When F on O's site next to F on O's site in Si2N2O (space group Cmc21) (charge 0, atom: F with 2 Si at 1.76 to 1.81 Å, part of the defect) is calculated with HSE06 ΔSCF on r2SCAN geometries (remark: such values missed their lab check, which had only other elements), the F 1s BE shift referenced to the fluorine-on-oxygen defect with charge +1 is -0.76 eV.
We ran HSE06 on r2SCAN geometries on an O atom (bonded to 3 In and 1 Zn; to 3 In and 2 Zn without the defect; 3.16 Å from the defect) at an O vacancy (charge 0; the missing O was bonded to 1 In and 2 Zn; nearest metals In at 1.2 Å, Zn at 2.3 Å, Zn at 2.4 Å, In at 3.0 Å and Zn at 3.1 Å) in amorphous In-Ga-Zn-O (In:Ga:Zn = 2:1:3) (remark: such values missed their lab check; a learned potential made the glass; includes a lasting rearrangement of the glass) and found that its NQCC C_Q for ¹⁷O is 2.44 MHz.
We ran r2SCAN+rVV10 on the etch step (*Si)2(*SiH)SiI + HI(g) → (*Si)2SiI2 + *SiH2 (HI breaking the Si-Si dimer bond) on Si(100)-(2×1), with one H on each dimer atom (1.18 nm² cell) and found that its length of the new silicon–iodine bond in the reaction product is 2.47 angstrom and its length of the new silicon–hydrogen bond in the reaction product is 1.48 angstrom.
We ran ωB97M-V//PBE0-D3(BJ) on the gas-phase reaction ZnCl2(NCMe) → ZnCl2 + MeCN (NCMe: acetonitrile) (remark: not checked against measurements) and found that its bond dissociation energy at 298 K (as an enthalpy) is 56.5 kJ/mol, its reaction Gibbs free energy at 298 K and 1 bar is 29 kJ/mol, its reaction Gibbs free energy at 500 K and 1 bar is 8 kJ/mol and its reaction Gibbs free energy at 700 K and 1 bar is -13 kJ/mol.
We ran scalar-relativistic LDA on a neutral Pd atom interacting with a neutral Sn atom in vacuum (lowest electronic state found, relative to the separated-atom limit) (remark: not checked against measurements) and found that its pair potential V(r) at r = 0.8 Å is 629.9 eV, its pair potential V(r) at r = 0.9 Å is 394.6 eV, its pair potential V(r) at r = 1 Å is 253.2 eV, its pair potential V(r) at r = 1.1 Å is 163.9 eV, its pair potential V(r) at r = 1.2 Å is 105.5 eV and its pair potential V(r) at r = 1.3 Å is 66.98 eV.
When aqueous-phase scission of the gallium–phosphorus bond in Ga(OH)2(H2O)-PH2 (a molecular model for GaP) by HF (2 additional explicit water molecules, 1 M etchant, pathway in which the metal first binds the incoming group) is calculated with DLPNO-CCSD(T)/CBS//B3LYP-D4 plus ωB97M-V/SMD solvation (remark: this method missed its lab check; includes the metal's uptake of water; the metal may hold too few waters), the Gibbs free energy of association of the separated reactants into the reactant complex at 25 °C is 1.2 kJ/mol, the Gibbs energy of the first transition state relative to the separated reactants (Ga-F forms, Ga-O breaks and 2 H transfers, 25 °C) is 40.8 kJ/mol, the free energy of intermediate 1 (bond not yet cleaved, new ligand other than water bound to the metal) at 25 °C with respect to the separated reactants is -18.6 kJ/mol, the ΔG of TS2 vs. separated reactants (H transfer, 25 °C) is 53.2 kJ/mol, the G(INT2) − G(separated reactants) at 25 °C (bond intact, new non-aqua ligand on the metal) is 0.7 kJ/mol and the ΔG of the product complex vs. separated reactants (25 °C) is -22.9 kJ/mol.
We ran HSEsol on interstitial Fe in wurtzite GaN (space group P63mc) (in its lowest form at each charge) (remark: not checked against measurements) and found that its lowest principal value of the force dipole tensor at defect charge q = +1, Fermi level at the top of the valence band (positive when it dilates the crystal) is 9.9 eV, its middle of the three eigenvalues of the elastic dipole P, charge state q = +1, Fermi level pinned at the VBM, P > 0 for expansion is 16.6 eV and its largest eigenvalue of the defect force-dipole tensor at charge +1, with the Fermi level at the valence band edge (positive when the defect expands the lattice) is 16.6 eV.
We ran r2SCAN+rVV10 on a vacuum-separated ZrO2 (001) slab containing 6 cation layers and constructed from the monoclinic structure (space group P21/c) (1 O_ads (peroxide)/27 Å² on each face) (remark: not checked against measurements) and found that its surface stress f along the 5.13 Å cell axis (f > 0 for tension) is 2.20 N/m, its surface stress τ transverse to the 5.13 Å unit-cell edge (τ > 0 tensile) is 5.37 N/m and its abs. shear surface stress (along the 5.13 Å cell axis) is 4.85 N/m.
When the gas-phase reaction SnH3(SiMe3) → SnH3 + SiMe3 is calculated with a collision-limit estimate on r2SCAN-D4//PBE0-D3(BJ) (remark: not checked against measurements), the maximum possible log10 k∞ at 200 °C, k∞ in s⁻¹ is -11.0, the maximum possible log10 k∞ at 300 °C, k∞ in s⁻¹ is -5.9 and the maximum possible log10 k∞ at 400 °C, k∞ in s⁻¹ is -2.3.
When antipolar orthorhombic (Pbca) HfO2 with Si on 12.5% of the cation sites, with the dopants filling adjacent cation planes in turn, normal to the polar phase's b axis (stress-free, Hf28Si4O64 cell) is calculated with r2SCAN+rVV10 (remark: not checked against measurements), the shortest pseudocubic lattice parameter is 4.939 angstrom, the intermediate pseudo-cubic cell parameter is 5.050 angstrom and the longest pseudocubic axis is 5.163 angstrom.
When the reaction InClI(g) → InI(g) + Cl(g) is calculated with CCSD(T)//ωB97X-D3(BJ) (remark: not checked against measurements), the bond dissociation energy D_0 is 1.95 eV.
We ran PBEsol with spin–orbit coupling + Landauer transport on Cu at the Σ3 (111)[1-10] symmetric tilt grain boundary (coherent twin) in fcc Ir (substituting for Ir, 5.21 solute atoms per nm²) (remark: the same calculation in r2SCAN missed its lab check on pure metals' clean boundaries; may not be converged) and found that its solute contribution to the specific grain boundary resistance is 0.418 fΩ m², its resistance-area product is 0.556 fΩ m², its average probability of electron reflection is 50.3 % and its Landauer conductance divided by cross-sectional area is 0.9044 ×10¹⁵ S/m².